a-InGaZnO4, In atom (bonded to 6 O at 2.15 to 2.24 Å), quenched sample no. 7, free of defects
functional: LAK on r2SCAN geometries
remark: such values missed their lab check, which had only other elements; a learned potential made the glass
¹¹⁵In C_Q: 88 MHz